Simulation summary

Task: estimate the Boltzmann equation in r²SCAN result for ferroelectric lithium tantalate (No. 161).
Answer: share of the lattice thermal conductivity that is tunnelling between modes at 300 K by the Boltzmann equation in r2SCAN 6.26 %, ratio of the best direction's lattice thermal conductivity to the worst's at 300 K by the Boltzmann equation in r2SCAN 1.39, lattice thermal conductivity in r2SCAN at 300 K in the worst direction 5.95 W/(m K), mean width of the phonons, as a share of their frequency, at 300 K by the Boltzmann equation in r2SCAN 2.59 % and mean lattice thermal conductivity at 300 K by the Boltzmann equation in r2SCAN 6.73 W/(m K)
As measured, it has a thermal conductivity of 4.4 W/(m K) (298 K).

Task: estimate the r²SCAN+rVV10 result for BiCuW$_2$O$_8$ (No. 2).
Answer: formation energy -1.92 eV per atom

Task: estimate the r²SCAN result for Y2SiTe (I41/amd).
Answer: formation energy -1.25 eV per atom

Task: estimate the r²SCAN result for Co$_8$GaGe$_7$ (No. 146).
Answer: shear modulus 90 GPa and Young's modulus 229 GPa

Task: estimate the Boltzmann equation in r²SCAN+U result for MgCrV(PO4)2(OH)2 (P-1).
Answer: share of the lattice thermal conductivity that is tunnelling between modes at 300 K by the Boltzmann equation in r2SCAN+U 3.60 % and mean width of the phonons, as a share of their frequency, at 300 K by the Boltzmann equation in r2SCAN+U 1.55 %

Q: What does r²SCAN give for Li(C$_2$H$_3$N)(BF$_4$) (No. 14)?
A: The Debye mean of the sound speeds is 1.97 km/s, the highest sound speed in any direction is 3.61 km/s, the lowest sound speed in any direction is 1.46 km/s, the acoustic impedance of a polycrystal is 4.9 MRayl and the least lattice thermal conductivity at 300 K by Cahill's model is 0.69 W/(m K).

Q: What does HSE06 give for tetragonal lanthanum vanadate (No. 141)?
A: The net magnetic moment is 0.00 μB per atom.

Task: estimate the PBEsol result for Zr$_5$Sb$_3$O(11$\bar{2}$2) (No. 193).
Answer: work function 3.78 eV

Q: What does r²SCAN give for Li2CN2 (I4/mmm)?
A: The bulk modulus is 53 GPa.

Q: What does perturbation theory (r²SCAN) give for Cd4TeSe3 (Pmm2)?
A: The electronic permittivity, as AMSET was given it is 6.9.

Task: estimate the r²SCAN+rVV10 result for CdInSbTe (Pmn21) (temperature: 300).
Answer: lattice thermal conductivity along c at 300 K by the Boltzmann equation in r2SCAN 4.68 W/(m K)

Q: What does an optimally tuned hybrid (PBE-based, with a spin-orbit correction) give for defect chalcopyrite zinc gallium telluride?
A: The calculated excess of the least direct gap over the band gap, by the optimally tuned hybrid is 0.08 eV.

Q: What does r²SCAN give for Dy4AlS2 (Cmcm)?
A: The formation energy is -1.46 eV per atom.

Task: estimate the r²SCAN result for Li$_2$Ga$_2$SiS$_6$ (No. 43).
Answer: electronic permittivity by r2SCAN 4.59

Task: estimate the r²SCAN result for stannite Cu$_2$HgSiTe$_4$.
Answer: density 6.43 g/cm³, energy above competing phases 0 meV/atom and cohesive energy 2.90 eV/atom
Measurements on it find a density of 6.551 g/cm³ (stannite, 300 K, X-ray).

Q: What does r²SCAN+rVV10 give for Ca$_2$Ge$_3$O$_8$ (No. 12)?
A: The bulk modulus is 152 GPa.